{"compound": "C8H10N2O3", "space_group": "Cc", "system": "at 2 GPa", "method": "HSE06+D3(BJ)", "theoretical minimum vertical band gap [eV]": 3.464}
{"compound": "Mg4ZnSSe4", "space_group": "P1", "system": "-2% strain applied along the [001] axis", "method": "BLYP", "theoretical minimum vertical band gap [eV]": 2.667}
{"compound": "Ca3MgO12", "space_group": "C2", "method": "r2SCAN0", "theoretical minimum vertical band gap [eV]": 6.012, "median of the optical transition energies [eV]": 13.80}
{"compound": "Cu2SiSe3", "space_group": "Cc", "system": "under biaxial strain of -0.8% in the (010) plane", "method": "DFT-HSE06", "theoretical minimum vertical band gap [eV]": 1.478, "hole effective mass mh* harmonically averaged over directions [m_0]": 0.333}